Calculations on the (010) YSc2Hf3N6 surface [C2/m, monoclinic] (14.4 Å slab) with r2SCAN+D3(BJ)+SOC yield a work function of 2.6 eV. Calculations on the (001) surface of Nb4Au [C2/m] (10.8 Å film) with r2SCAN+rVV10 yield a work function of 3.8 eV.